{"formula": "Sn4GeSi3", "sg": "Pm, monoclinic", "xc": "PW91", "D(E) averaged from about 0.2 eV below to about 0.2 eV above EF [states/eV per atom]": 0.083}